DFT-PBE gives a (001) slab of orthorhombic Hf₂Ti₃N₅ (Immm) (22.9 Å thick) a work function φ of 2.94 eV. DFT-PBEsol gives monoclinic Si₅C₃Ge₂ (C2) a computed minimum vertical band gap of 0.484 eV. DFT-PBEsol gives orthorhombic PtPdGeSi (Pmc2₁) an E_form of -0.59 eV/atom. DFT (LDA) gives a 2D slab of rhombohedral SnTe (tin telluride) (R3̄m) (3-layer) an EA of 4.19 eV. As measured, SnTe (Fm-3m) has an electron affinity of 4.2 eV (8e+20 carriers per cm³, from Al-Al2O3-SnTe junction, tunnelling). DFT-PBE gives a (100) slab of tetragonal Co₂HfSi₂ (I4/mmm) (5.5 Å thick) a density of states within about 0.2 eV of the Fermi energy of 1.038 states/eV per atom. DFT-PBEsol predicts that a (010) slab of orthorhombic WMo (Cmme) (4.4 Å thick) has a density of states within about 0.2 eV of the Fermi energy of 0.980 states/eV per atom. DFT-PBEsol gives CsCl-type cobalt aluminide a Drude ħω_p (rms average over x, y and z) of 4.043 eV and a direction-averaged ρλ of 16.91 10⁻¹⁶ Ω m². PET-OMAD-S (machine-learned potential) gives monoclinic SnSi₂Ge₃C₆ (Cm) a G_Hill of 131.6 GPa, an E_Hill of 316.8 GPa, a frequency of the highest optical mode at Γ in the computed cell of 813.5 1/cm, a formation energy referenced to the Cm phases of SnSi₅C₆ and SnGe₅C₆ of 11.66 meV/atom, a Poisson's ratio (Voigt–Reuss–Hill average) of 0.203 and a Vickers hardness (empirical model) of 19.88 GPa.